First-principles data

When CH2NH2 on Si-terminated RhSi(011) in the MnP structure, indexed with b < a < c is calculated with rev-vdW-DF2, the Bader net charge Q_ads is -0.49 e, the work function change upon adsorption at one adsorbate per 1.58 nm² is -0.45 eV and the largest harmonic frequency of the adsorbed species is 3422 cm^-1.
We ran r2SCAN+rVV10 on the reaction O-H* + RuCp2 → O-Ru(C5H5)* + CpH (RuCp2 = bis(cyclopentadienyl)ruthenium) at a full inhibitor layer of acetic acid (bound by AcOH + OH* → C2H3O2* + H2O; 3.4 per nm²) on amorphous SiO2 with 4.1 OH/nm² (1.45 nm² cell) (remark: an unconfirmed saddle; one patch of a glass that a learned potential made; the slab has a lower form) and found that its QTAIM charge of the reacting O atom at the transition state is -1.48 e, its QTAIM charge of the reacting H atom at the transition state is 0.49 e, its QTAIM charge of the reacting Ru atom at the transition state is 0.87 e and its QTAIM charge of the reacting C atom at the transition state is -0.21 e.
We ran r2SCAN+rVV10+SOC on substitutional defect Sc_Mo in an unsupported 2H-MoTe2 sheet one monolayer thick (remark: such values missed their lab check) and found that its trap level Et − Ev (0/-1) is 0.48 eV, its trap depth Ec − Et (0/-1) is 0.56 eV, its vacuum-referenced (0/-1) charge transition level is -4.47 eV, its trap level Et − Ev (-1/-2) is 1.14 eV, its trap depth Ec − Et (-1/-2) is -0.10 eV and its vacuum-referenced (-1/-2) charge transition level is -3.80 eV.
When InGaZnO4 (R3m) with Ta on 6.25% of the In sites (7.7×10²⁰ cm⁻³) (crystal with Ga and Zn in separate layers, periodic array of neutral dopants, at the undoped r2SCAN lattice, no spin-orbit coupling) is calculated with TASK on r2SCAN geometries (remark: the same calculation in HSE06 missed its lab check), the optical effective mass for E ∥ c (pure host, rigid bands, equal electron count) is 0.655 mₑ and the optical effective mass normal to c of the undoped host at the same electron density in the rigid-band approximation is 0.456 mₑ.
When Cl substituting for Si at the coincidence interface of tetragonal MoSi2(110) with β-Si3N4(0001) (one solute atom per 0.53 nm², matched at 3:1 surface cells, rotated by 29.9°, Si3N4 strained by 3.1% and 2.8%) is calculated with DFT (PBEsol) (remark: the same calculation in r2SCAN missed its lab check; an idealized interface, with no sites tried inside the Si3N4; the fracture surfaces are metastable), the solute-induced change in the work of separation per solute atom in the Rice-Wang model, solute on the MoSi2 side after fracture (negative = embrittling) is -1.21 eV.
We ran transition-state theory on r2SCAN+rVV10 on the reaction [C6H6N]* + MoO2Cl2 → Cl* + [C6H6N]MoO2Cl at a full inhibitor layer of aniline (bound by aniline + OH* → C6H6N* + H2O; 2.7 per nm²), less one molecule per cell, on amorphous TiO2 with 4.1 OH per nm² (1.46 nm² cell, gas at 10 Pa) (remark: not checked against measurements; a higher saddle may lie on the way; an unconfirmed saddle; one patch of a glass that a learned potential made; with estimated vibrations) and found that its Arrhenius Ea of the reaction from the adsorbed state at 400 °C is 0.69 eV, its log10 of the frequency factor for reaction of the adsorbed molecule in s⁻¹ at 400 °C is 13.2, its log10 of the rate constant from the adsorbed state in s⁻¹ at 400 °C is 8.1, its base-10 logarithm of the reverse rate coefficient in s⁻¹ at 400 °C is 9.3 and its decadic logarithm of the reaction probability per incident molecule at 400 °C is -0.1.
We ran transition-state theory on optB88-vdW//r2SCAN+rVV10 on MoCl5 adsorbed on a full inhibitor layer of acetic acid (bound by AcOH → C2H3O2* + H*; 3.2 per nm²) on bare C54-TiSi2(001) (1.57 nm² cell) (remark: not checked against measurements; the slab has a lower form; with estimated vibrations) and found that its activation energy for molecular desorption from the Arrhenius equation at 400 °C is 1.53 eV, its log10 of the molecular desorption rate constant in s⁻¹ at 250 °C is 4.6, its log10 of the molecular desorption rate constant in s⁻¹ at 400 °C is 7.9 and its log10 of the molecular desorption rate constant in s⁻¹ at 550 °C is 10.0.
We ran HSE06 on r2SCAN+rVV10 geometries on zinc blende Ga0.75Sc0.25N with Lu on 16.7% of the cation sites (stress-free, one quasi-random Ga28Sc12Lu8N48 cell) (remark: not checked against measurements) and found that its valence band edge relative to the wurtzite VBM, with levels aligned at the anions is -0.14 eV and its ΔCBM vs. wurtzite, anion alignment is -0.17 eV.
We ran transition-state theory on r2SCAN+rVV10 on the reaction OH* + H2 → H* + H2O on TiN(111) with a full monolayer of O at the next-layer N lattice sites and 1/3 ML H bonded to O (0.93 nm² cell, gas at 10 Pa) (remark: this method missed its lab check on barriers) and found that its log10 of the site-normalized net reaction rate in s⁻¹ at 150 °C, with competing channels neglected is -28.7, its log10 of the site-normalized net reaction rate in s⁻¹ at 250 °C, with competing channels neglected is -22.6, its log10 of the site-normalized net reaction rate in s⁻¹ at 350 °C, with competing channels neglected is -18.6 and its log10 of the site-normalized net reaction rate in s⁻¹ at 450 °C, with competing channels neglected is -15.6.
We ran r2SCAN+rVV10 on the removal of one surface atom as RuCl3(g) on Cl adsorbed on clean Ru(0001), coverage 5.3 nm⁻² (0.76 nm² cell) (remark: not checked against measurements; an upper bound) and found that its energy of removal at the most favourable site found, using surface ligands where any are needed is 9.78 eV.
When AlN (wurtzite), Y content 33.3% of cation sites ((0001) film at -1% biaxial strain, one quasi-random Al32Y16N48 cell) is calculated with r2SCAN+rVV10 (remark: this method missed its lab check), the electromechanical coupling factor kt² is 11.5 %.
When Si vacancy in LaSi2 (I41/amd) is calculated with RPBE + transition-state theory with r2SCAN vibrations (remark: the same calculation in r2SCAN missed its lab check on diffusion in compounds), the log10 Dd ∥ c (defect diffusivity in cm²/s, T = 300 °C) is -5.9.
When the gas-phase reaction e + RhBr3 → RhBr2 + Br⁺ + 2e is calculated with B2GP-PLYP-D3(BJ)//ωB97X-D3(BJ) (remark: not checked against measurements; a ground state's spin is unsure), the 0 K thermochemical threshold energy is 13.82 eV.
We ran r2SCAN+rVV10 on tetrakis(dimethylamido)hafnium adsorbed on a full inhibitor layer of trimethoxy(phenyl)silane (bound by SiPh(OMe)3 → SiC9H13O3* + ½ H2; 1.3 per nm²), less one molecule per cell, on bare W(110) (1.48 nm² cell) and found that its minimum Hf(molecule)–W(surface) distance is 3.19 Å, its minimum N(molecule)–W(surface) distance is 2.23 Å, its Δz of the precursor's Hf from the undisturbed layer's top heavy atom, positive above it is -2.4 Å and its net molecular charge in the adsorbed state (Bader partitioning) is -0.22 e.
When the gas-phase reaction La(NMe2)3 + NH3 → La(NH2)(NMe2)2 + HNMe2 is calculated with transition-state theory on r2SCAN-D4//PBE0-D3(BJ) (remark: not checked against measurements; the saddle lies below the separated products; the reactants first form a complex; the barrier from the reactants' complex may be much higher; at the collision or kT/h limit), the log10 of the rate per molecule in s⁻¹ at a co-reactant partial pressure of 100 Pa and 200 °C is 7.0.
When polar orthorhombic (Pca21) ZrO2 with Sc on 6.25% of the cation sites and F on 3.12% of the anion sites (stress-free, one quasi-random Zr30Sc2O62F2 cell, single domain, axis 1 the long one and 3 along the polarization as counted from fluorite) is calculated with DFT (PBEsol) (remark: not checked against measurements), the piezoelectric stress coefficient e33 is -1.42 C/m2, the piezoelectric stress coefficient e31 is -1.54 C/m2, the piezoelectric stress coefficient e32 is -1.73 C/m2, the piezoelectric stress coefficient e15 is -0.28 C/m2 and the piezoelectric stress coefficient e24 is 0.70 C/m2.